{"compound": "(110)-oriented CaMgNi4 surface", "space_group": "#216", "system": "terminated by a half-occupied layer of Ni, with CaMgNi2 beneath", "method": "r²SCAN", "surface energy γ [J/m^2]": 1.52}
{"compound": "Cu2Te2O5Cl2", "space_group": "P-4", "system": "(100) surface, ending in half a plane of O over Cl", "method": "r²SCAN", "surface energy γ [J/m^2]": 0.35}